Relaxed structures from a DFT study of these cases:
- trimethylgallium adsorbed on a full inhibitor layer of (dimethylamino)trimethylsilane (bound by SiMe3(NMe2) + H* → SiC3H9* + C2H7N; 2.5 per nm²) on amorphous HfO2 with 6.7 OH per nm²
- the reaction O-H* + GaMe3 → O-GaMe2* + CH4 (GaMe3 = trimethylgallium) at a full inhibitor layer of (dimethylamino)trimethylsilane (bound by SiMe3(NMe2) + H* → SiC3H9* + C2H7N; 2.5 per nm²) on amorphous HfO2 with 6.7 OH per nm²
- the reaction O-[C3H9Si]* + GaMe3 → O-GaMe2* + [C3H9Si]Me (GaMe3 = trimethylgallium) at a full inhibitor layer of (dimethylamino)trimethylsilane (bound by SiMe3(NMe2) + H* → SiC3H9* + C2H7N; 2.5 per nm²) on amorphous HfO2 with 6.7 OH per nm²
- trimethylgallium adsorbed on a full inhibitor layer of (dimethylamino)trimethylsilane (bound by SiMe3(NMe2) + H* → SiC3H9* + C2H7N; 2.5 per nm²), less one molecule per cell, on amorphous HfO2 with 6.7 OH per nm²
- the reaction O-H* + GaMe3 → O-GaMe2* + CH4 (GaMe3 = trimethylgallium) at a full inhibitor layer of (dimethylamino)trimethylsilane (bound by SiMe3(NMe2) + H* → SiC3H9* + C2H7N; 2.5 per nm²), less one molecule per cell, on amorphous HfO2 with 6.7 OH per nm²
- the reaction O-[C3H9Si]* + GaMe3 → O-GaMe2* + [C3H9Si]Me (GaMe3 = trimethylgallium) at a full inhibitor layer of (dimethylamino)trimethylsilane (bound by SiMe3(NMe2) + H* → SiC3H9* + C2H7N; 2.5 per nm²), less one molecule per cell, on amorphous HfO2 with 6.7 OH per nm²

They can include metastable forms and reference structures, such as a clean host or a free molecule. Learned potentials proposed many of the starting structures, and made any amorphous part.

A slab (C8GaH35Hf28O63Si2), relaxed in r2SCAN+rVV10 with the first 49 atoms held:
137
Lattice="11.0452 0 0 -0.3012 10.8186 0 0 0 30" pbc="T T F"
H 3.936 6.808 6
O 4.147 7.473 6.655
H 0.503 1.544 7.021
H 2.618 3.776 7.005
O 1.034 0.885 7.479
O 1.971 3.436 7.627
H 6.892 8.544 7.691
O 1.544 9.102 7.87
O 9.528 8.735 8.066
Hf 3.057 7.979 8.209
H 4.377 10.627 8.22
O 2.018 6.307 8.3
O 4.565 9.685 8.312
O 6.901 8.257 8.61
Hf -0.088 9.996 8.559
O 10.165 4.413 8.75
Hf 2.333 1.742 8.914
O 4.261 1.958 8.916
Hf 1.026 4.792 8.981
H 6.879 6.044 8.958
O 9.872 0.572 9.287
O 6.962 5.309 9.578
O 7.571 2.533 9.751
Hf 8.725 8.243 9.782
O 1.72 0.124 9.932
Hf 5.617 9.168 10.042
O 1.548 3.061 10.13
Hf 8.717 4.309 10.109
O 3.958 7.954 10.117
Hf 5.618 2.347 10.356
O 9.403 6.454 10.389
O 10.53 9.066 10.431
O 5.564 0.263 10.567
Hf 8.797 1.012 10.78
O 7.66 9.826 10.836
O 0.983 5.385 10.872
O 5.046 4.194 10.951
O 6.887 7.56 10.973
O 9.74 2.813 11.216
Hf 6.206 5.764 11.69
O 1.466 8.172 11.661
Hf 0.733 10.249 11.7
Hf -0.152 6.857 11.828
Hf 0.517 3.438 11.92
O 7.726 4.499 11.956
O 4.279 2.079 12.061
O 6.846 1.814 12.203
Hf 3.387 7.977 12.179
O 5.192 9.052 12.168
O 9.949 0.178 12.268
O 0.984 1.487 12.345
O 4.186 6.125 12.352
O 2.778 10.186 12.547
Hf 5.172 0.305 12.636
O 10.291 5.047 12.6
Hf 7.392 8.709 12.742
Hf 4.048 3.952 12.831
O 9.406 8.105 12.806
O 2.082 3.977 13.153
O 6.774 6.887 13.468
O 6.709 10.465 13.483
Hf 7.497 3.147 13.582
O 5.819 4.328 13.606
O 0.435 9.908 13.73
O 0.386 6.878 13.93
Hf 10.772 1.072 13.993
O -0.055 3.168 14.206
O 2.997 8.108 14.244
O 8.864 1.769 14.31
O 4.461 0.045 14.521
Hf 10.25 5.159 14.586
Hf 2.241 10.085 14.747
O 8.293 4.732 14.812
Hf 10.149 8.614 14.764
O 3.888 2.8 14.918
H 5.797 4.912 14.912
O 7.922 8.755 14.871
O 6.512 1.904 14.96
O 1.542 1.234 15.07
Hf 1.885 3.32 15.117
O 3.231 5.229 15.105
Hf 7.875 0.164 15.162
Hf 7.448 6.691 15.343
Hf 1.916 6.817 15.389
O 9.608 10.529 15.391
O 9.469 6.848 15.642
O 0.777 5.044 15.819
O 5.885 5.358 15.849
O 0.986 8.632 15.873
Hf 4.906 1.363 15.977
O 6.511 0.008 16.666
O 3.05 10.798 16.666
Hf 4.2 4.798 16.854
O 6.568 7.668 16.988
O 2.536 3.456 17.183
O 2.98 6.556 17.206
H 0.056 1.548 17.308
H 10.4 3.183 17.337
H 2.738 0.092 17.397
O 5.147 2.915 17.439
H 5.971 7.076 17.482
H 6.039 3.017 17.786
H 7.778 4.199 17.818
H 8.972 9.904 17.844
C 10.975 2.452 17.912
H 3.106 7.084 18
Ga 6.439 9.424 17.967
H 3.937 9.17 18.175
H 8.296 5.811 18.294
Si 1.568 3.134 18.501
O 5.084 5.581 18.503
C 8.264 9.685 18.649
C 7.874 4.875 18.676
H 10.369 2.174 18.78
H 0.832 5.462 18.843
C 4.739 9.178 18.916
H 8.625 8.795 19.167
H 2.2 0.829 19.254
H 8.621 4.444 19.348
H 8.299 10.521 19.353
C 1.326 4.709 19.462
H 4.73 8.242 19.477
C 2.414 1.853 19.57
H 3.497 1.991 19.566
Si 6.26 5.207 19.587
H 4.539 9.994 19.615
H 2.28 5.123 19.801
H 5.752 2.778 20.022
H 0.71 4.533 20.348
H 6.882 7.523 20.279
H 2.073 1.933 20.606
C 5.781 3.705 20.598
C 6.545 6.614 20.779
H 4.791 3.842 21.041
H 5.637 6.856 21.337
H 6.49 3.562 21.418
H 7.313 6.335 21.506

A slab (C6H30Hf28O63Si2), relaxed in r2SCAN+rVV10 with the first 49 atoms held:
129
Lattice="11.0452 0 0 -0.3012 10.8186 0 0 0 30" pbc="T T F"
H 3.936 6.808 6
O 4.147 7.473 6.655
H 0.503 1.544 7.021
H 2.618 3.776 7.005
O 1.034 0.885 7.479
O 1.971 3.436 7.627
H 6.892 8.544 7.691
O 1.544 9.102 7.87
O 9.528 8.735 8.066
Hf 3.057 7.979 8.209
H 4.377 10.627 8.22
O 2.018 6.307 8.3
O 4.565 9.685 8.312
O 6.901 8.257 8.61
Hf -0.088 9.996 8.559
O 10.165 4.413 8.75
Hf 2.333 1.742 8.914
O 4.261 1.958 8.916
Hf 1.026 4.792 8.981
H 6.879 6.044 8.958
O 9.872 0.572 9.287
O 6.962 5.309 9.578
O 7.571 2.533 9.751
Hf 8.725 8.243 9.782
O 1.72 0.124 9.932
Hf 5.617 9.168 10.042
O 1.548 3.061 10.13
Hf 8.717 4.309 10.109
O 3.958 7.954 10.117
Hf 5.618 2.347 10.356
O 9.403 6.454 10.389
O 10.53 9.066 10.431
O 5.564 0.263 10.567
Hf 8.797 1.012 10.78
O 7.66 9.826 10.836
O 0.983 5.385 10.872
O 5.046 4.194 10.951
O 6.887 7.56 10.973
O 9.74 2.813 11.216
Hf 6.206 5.764 11.69
O 1.466 8.172 11.661
Hf 0.733 10.249 11.7
Hf -0.152 6.857 11.828
Hf 0.517 3.438 11.92
O 7.726 4.499 11.956
O 4.279 2.079 12.061
O 6.846 1.814 12.203
Hf 3.387 7.977 12.179
O 5.192 9.052 12.168
O 9.967 0.177 12.261
O 4.181 6.122 12.35
O 0.997 1.492 12.35
Hf 5.16 0.298 12.631
O 10.288 5.043 12.598
O 2.787 10.188 12.551
Hf 7.385 8.702 12.741
Hf 4.046 3.955 12.824
O 9.407 8.104 12.79
O 2.077 3.994 13.154
O 6.751 6.895 13.472
O 6.705 10.469 13.478
Hf 7.489 3.15 13.592
O 5.809 4.311 13.62
O 0.446 9.913 13.731
O 0.378 6.884 13.919
Hf 10.788 1.071 13.994
O -0.056 3.163 14.213
O 3.001 8.109 14.238
O 8.863 1.747 14.277
O 4.471 0.055 14.532
Hf 10.23 5.162 14.582
Hf 10.146 8.613 14.748
O 8.288 4.708 14.827
O 7.942 8.776 14.837
Hf 2.249 10.084 14.756
O 3.877 2.794 14.888
O 6.544 1.894 15.037
H 5.788 4.892 14.977
Hf 7.899 0.152 15.139
O 1.561 1.233 15.08
Hf 1.875 3.343 15.116
O 3.219 5.224 15.129
Hf 7.434 6.71 15.372
Hf 1.907 6.82 15.368
O 9.62 10.534 15.397
O 9.468 6.852 15.625
O 0.758 5.049 15.813
O 5.876 5.346 15.896
O 0.99 8.637 15.866
Hf 4.864 1.42 15.961
O 3.095 10.764 16.696
O 6.212 10.812 16.696
Hf 4.181 4.843 16.908
O 6.668 7.695 16.951
H 6.079 9.901 17.011
H 10.474 2.842 17.23
O 2.516 3.49 17.18
O 2.949 6.615 17.185
H 2.768 0.048 17.416
H 0.282 1.308 17.445
O 5.095 2.929 17.456
H 6.108 7.178 17.54
C 0.033 2.256 17.931
H 5.925 3.046 17.927
H 2.991 7.164 17.971
Si 1.542 3.2 18.499
H 0.461 5.417 18.556
O 4.903 5.513 18.638
H 10.439 2.033 18.79
H 4.415 8.516 19.151
H 2.799 1.21 19.343
C 1.026 4.816 19.27
H 7.314 7.325 19.509
H 1.894 5.399 19.588
C 2.53 2.198 19.725
H 3.462 2.714 19.968
H 3.064 7.741 20.007
C 4.147 7.907 20.02
Si 5.115 6.297 20.056
H 0.402 4.646 20.151
H 7.518 5.754 20.285
C 6.927 6.674 20.296
H 1.973 2.052 20.654
H 4.356 8.509 20.908
H 7.1 7.166 21.257
H 3.446 4.998 21.374
H 5.055 4.29 21.509
C 4.508 5.235 21.468
H 4.651 5.74 22.427

A slab (C9GaH39Hf28O63Si2), relaxed in r2SCAN+rVV10 with the first 49 atoms held:
142
Lattice="11.0452 0 0 -0.3012 10.8186 0 0 0 30" pbc="T T F"
H 3.936 6.808 6
O 4.147 7.473 6.655
H 0.503 1.544 7.021
H 2.618 3.776 7.005
O 1.034 0.885 7.479
O 1.971 3.436 7.627
H 6.892 8.544 7.691
O 1.544 9.102 7.87
O 9.528 8.735 8.066
Hf 3.057 7.979 8.209
H 4.377 10.627 8.22
O 2.018 6.307 8.3
O 4.565 9.685 8.312
O 6.901 8.257 8.61
Hf -0.088 9.996 8.559
O 10.165 4.413 8.75
Hf 2.333 1.742 8.914
O 4.261 1.958 8.916
Hf 1.026 4.792 8.981
H 6.879 6.044 8.958
O 9.872 0.572 9.287
O 6.962 5.309 9.578
O 7.571 2.533 9.751
Hf 8.725 8.243 9.782
O 1.72 0.124 9.932
Hf 5.617 9.168 10.042
O 1.548 3.061 10.13
Hf 8.717 4.309 10.109
O 3.958 7.954 10.117
Hf 5.618 2.347 10.356
O 9.403 6.454 10.389
O 10.53 9.066 10.431
O 5.564 0.263 10.567
Hf 8.797 1.012 10.78
O 7.66 9.826 10.836
O 0.983 5.385 10.872
O 5.046 4.194 10.951
O 6.887 7.56 10.973
O 9.74 2.813 11.216
Hf 6.206 5.764 11.69
O 1.466 8.172 11.661
Hf 0.733 10.249 11.7
Hf -0.152 6.857 11.828
Hf 0.517 3.438 11.92
O 7.726 4.499 11.956
O 4.279 2.079 12.061
O 6.846 1.814 12.203
Hf 3.387 7.977 12.179
O 5.192 9.052 12.168
O 9.965 0.176 12.262
O 0.993 1.49 12.346
O 4.18 6.125 12.346
Hf 5.161 0.299 12.624
O 10.293 5.045 12.607
O 2.789 10.189 12.555
Hf 7.384 8.699 12.749
Hf 4.042 3.958 12.819
O 9.409 8.106 12.798
O 2.074 3.978 13.148
O 6.757 6.897 13.475
O 6.696 10.469 13.493
Hf 7.498 3.152 13.584
O 5.819 4.316 13.587
O 0.444 9.917 13.73
O 0.387 6.881 13.926
Hf 10.786 1.072 13.992
O -0.054 3.16 14.217
O 3.004 8.122 14.244
O 8.858 1.742 14.273
O 4.467 0.098 14.529
Hf 10.244 5.158 14.596
O 8.302 4.7 14.831
Hf 10.147 8.617 14.755
Hf 2.246 10.089 14.754
O 3.898 2.819 14.851
H 5.789 4.916 14.889
O 7.939 8.776 14.853
O 1.572 1.24 15.064
O 6.548 1.923 15.069
Hf 1.885 3.345 15.108
O 3.205 5.255 15.075
Hf 7.893 0.155 15.151
Hf 7.45 6.711 15.392
Hf 1.906 6.831 15.376
O 9.617 10.539 15.4
O 9.488 6.851 15.628
O 0.776 5.026 15.834
O 5.881 5.353 15.82
O 0.99 8.657 15.866
Hf 4.834 1.436 15.959
O 6.488 0.009 16.693
O 3.106 10.777 16.683
Hf 4.2 4.882 16.854
H 6.285 3.186 17.015
O 6.719 7.603 17.019
H 6.036 9.937 17.048
O 2.668 3.387 17.164
O 2.935 6.6 17.19
H 0.251 1.377 17.31
H 10.55 2.992 17.276
O 5.406 3.034 17.402
H 8.075 4.273 17.479
H 2.574 10.758 17.482
H 6.171 7.084 17.628
C 0.091 2.295 17.883
H 3.033 7.088 18.011
Si 1.696 3.041 18.484
C 7.989 4.555 18.534
O 4.964 5.552 18.528
H 4.57 8.536 18.516
H 8.279 5.607 18.608
H 10.521 2.038 18.751
H 0.862 5.331 18.789
H 8.712 3.965 19.099
Ga 6.159 4.338 19.217
H 4.701 10.172 19.152
H 2.279 0.758 19.312
H 3.669 1.848 19.441
C 1.377 4.61 19.427
C 4.302 9.175 19.362
H 3.211 9.264 19.396
C 2.584 1.781 19.549
H 2.307 5.065 19.779
H 6.87 7.31 19.922
H 0.75 4.417 20.301
H 7.391 8.88 20.515
H 2.357 1.936 20.607
H 4.064 6.23 20.713
H 5.801 2.376 20.814
C 6.767 8.014 20.751
C 5.589 3.446 20.855
H 4.524 3.587 21.041
Si 4.974 8.498 20.98
C 3.975 7 21.484
H 2.916 7.244 21.603
H 6.141 3.86 21.702
H 7.175 7.545 21.651
H 5.431 10.707 22.033
C 4.831 9.831 22.29
H 4.326 6.577 22.429
H 3.796 10.163 22.404
H 5.172 9.472 23.264

A slab (C5GaH27Hf28O63Si), relaxed in r2SCAN+rVV10 with the first 49 atoms held:
125
Lattice="11.0452 0 0 -0.3012 10.8186 0 0 0 30" pbc="T T F"
H 3.936 6.808 6
O 4.147 7.473 6.655
H 0.503 1.544 7.021
H 2.618 3.776 7.005
O 1.034 0.885 7.479
O 1.971 3.436 7.627
H 6.892 8.544 7.691
O 1.544 9.102 7.87
O 9.528 8.735 8.066
Hf 3.057 7.979 8.209
H 4.377 10.627 8.22
O 2.018 6.307 8.3
O 4.565 9.685 8.312
O 6.901 8.257 8.61
Hf -0.088 9.996 8.559
O 10.165 4.413 8.75
Hf 2.333 1.742 8.914
O 4.261 1.958 8.916
Hf 1.026 4.792 8.981
H 6.879 6.044 8.958
O 9.872 0.572 9.287
O 6.962 5.309 9.578
O 7.571 2.533 9.751
Hf 8.725 8.243 9.782
O 1.72 0.124 9.932
Hf 5.617 9.168 10.042
O 1.548 3.061 10.13
Hf 8.717 4.309 10.109
O 3.958 7.954 10.117
Hf 5.618 2.347 10.356
O 9.403 6.454 10.389
O 10.53 9.066 10.431
O 5.564 0.263 10.567
Hf 8.797 1.012 10.78
O 7.66 9.826 10.836
O 0.983 5.385 10.872
O 5.046 4.194 10.951
O 6.887 7.56 10.973
O 9.74 2.813 11.216
Hf 6.206 5.764 11.69
O 1.466 8.172 11.661
Hf 0.733 10.249 11.7
Hf -0.152 6.857 11.828
Hf 0.517 3.438 11.92
O 7.726 4.499 11.956
O 4.279 2.079 12.061
O 6.846 1.814 12.203
Hf 3.387 7.977 12.179
O 5.192 9.052 12.168
O 9.965 0.177 12.262
O 0.993 1.49 12.347
O 4.18 6.125 12.343
Hf 5.159 0.299 12.625
O 10.293 5.044 12.608
O 2.789 10.19 12.555
Hf 7.384 8.699 12.748
Hf 4.043 3.958 12.82
O 9.41 8.107 12.795
O 2.074 3.978 13.145
O 6.757 6.897 13.476
O 6.697 10.47 13.489
Hf 7.497 3.153 13.585
O 5.818 4.317 13.592
O 0.445 9.916 13.73
O 0.386 6.881 13.926
Hf 10.786 1.072 13.992
O -0.052 3.16 14.217
O 3.002 8.12 14.242
O 8.858 1.744 14.271
O 4.471 0.085 14.533
Hf 10.242 5.158 14.596
O 3.896 2.812 14.848
O 8.301 4.699 14.833
Hf 10.147 8.616 14.753
O 7.941 8.778 14.85
Hf 2.245 10.088 14.755
H 5.792 4.914 14.901
Hf 7.894 0.156 15.148
O 1.571 1.236 15.072
O 6.546 1.92 15.065
Hf 1.885 3.346 15.106
O 3.201 5.247 15.075
Hf 7.446 6.715 15.393
Hf 1.907 6.829 15.373
O 9.617 10.539 15.399
O 9.485 6.852 15.627
O 0.775 5.028 15.834
O 5.882 5.354 15.831
O 0.989 8.655 15.863
Hf 4.834 1.433 15.956
O 6.488 0.003 16.687
O 3.102 10.778 16.696
Hf 4.199 4.878 16.859
H 6.285 3.183 17.031
O 6.711 7.626 17.008
H 6.046 9.925 17.031
O 2.665 3.381 17.163
O 2.951 6.611 17.179
H 0.172 1.487 17.265
H 10.522 3.126 17.338
H 2.803 0.04 17.442
O 5.4 3.027 17.4
H 8.03 4.375 17.558
H 6.166 7.129 17.636
C 0.054 2.379 17.888
H 3.062 7.079 18.009
Si 1.697 3.037 18.486
C 7.935 4.555 18.634
O 4.914 5.527 18.557
H 10.501 2.088 18.757
H 8.243 5.588 18.813
H 0.96 5.347 18.877
H 8.637 3.897 19.147
H 2.148 0.704 19.256
Ga 6.09 4.31 19.262
H 3.617 1.693 19.364
C 2.533 1.699 19.499
C 1.468 4.59 19.479
H 2.426 5.002 19.808
H 0.859 4.396 20.366
H 2.346 1.847 20.565
H 5.698 2.312 20.808
C 5.472 3.378 20.859
H 4.399 3.503 21.002
H 5.982 3.78 21.738
